DFT results

AlCsS4Tl4 (I-4, no. 82) was studied in HSE06, where its calculated minimum direct band gap equals 2.68 eV. Within HSE06, NaLiPdO2 (Imm2) is found to have a calculated minimum direct band gap of 3.85 eV. BaGeH3 (C2/m) was studied in HSE06, where its calculated minimum direct band gap equals 1.76 eV, its mass density equals 4.02 g cm⁻³ and its E_hull (compound itself excluded from the hull) equals 14 meV atom⁻¹. Within HSE06, Ba3O9Pa2Sr (P-3m1, no. 164) is found to have a calculated minimum direct band gap of 5.29 eV. CdCl4Pd (P-421m, no. 113) was studied in HSE06, where its calculated minimum direct band gap equals 1.97 eV. Cu2PtI4 (P-1) was studied in HSE06+D3, where its calculated minimum direct band gap equals 1.67 eV, its mass density equals 7.08 g cm⁻³ and its E_hull (compound itself excluded from the hull) equals 56 meV atom⁻¹. Within HSE06, CrH2O2 (I4122, no. 98) is found to have a calculated minimum direct band gap of 3.74 eV. Cs2NiI4 (I4/mmm) was studied in r2SCAN+U, where its calculated minimum direct band gap equals 1.60 eV. Fe2S3Se (Pc, no. 7) was studied in HSE06, where its calculated minimum direct band gap equals 1.91 eV. Within HSE06, CsMgScSe3 (Cmcm, no. 63) is found to have a calculated minimum direct band gap of 2.96 eV. BaFe2O4 (Cmc21, no. 36) was studied in r2SCAN+U, where its calculated minimum direct band gap equals 3.57 eV. F6KNaZr (P4/nmm, no. 129) was studied in r2SCAN, where its calculated minimum direct band gap equals 7.57 eV.